Formula, System, Theory, Remark, Reaction energy per molecule relative to the uncoated surface and gas-phase molecules (negative = favorable) [eV]
bare Rh(111), "ordered monolayer of the carboxylic acid C13H23F3O2 (R-COOH → RCOO* + ½ H2, R = 12,12,12-trifluorododecyl), 4.6 molecules per nm², 2 per cell", optB88-vdW on rev-vdW-DF2 geometries, not checked against measurements, -2.31